First-principles data

## bare Mo(110), reaction Ta(NtBu)(NMe2)3 → C10H26N4Ta* + H* (by C-H scission; Ta(NtBu)(NMe2)3 = (tert-butylimido)tris(dimethylamido)tantalum) at a full inhibitor layer of butanethiol (bound by BuSH → C4H9S* + ½ H2; 5.9 per nm²), 1.54 nm² cell
optB88-vdW//r2SCAN+rVV10 results
remark: not checked against measurements; from a constrained structure, not a true saddle; the inhibitors move aside, over an unknown barrier
transition-state level, with the zero of energy at the separated reactants: 5.98 eV
reaction barrier from the adsorbed state: 6.83 eV
increase in TS energy caused by the inhibitor, relative to the uninhibited surface, each at its best site: 8.83 eV

## clean (100)-oriented TiN surface, reaction Ru(tmm)(CO)3 → Ru(tmm)(CO)2* + CO* (Ru(tmm)(CO)3 = tricarbonyl(trimethylenemethane)ruthenium) at a full inhibitor layer of benzoic acid (bound by PhCOOH → C7H5O2* + ½ H2; 5.6 per nm²), less one molecule per cell,, 1.78 nm² supercell
optB88-vdW//r2SCAN+rVV10 results
remark: not checked against measurements; from a constrained structure, not a true saddle; other bonds change too
transition-state level, with the zero of energy at the separated reactants: 3.82 eV
reaction barrier from the adsorbed state: 4.34 eV
increase in TS energy caused by the inhibitor, relative to the uninhibited surface, each at its best site: 4.40 eV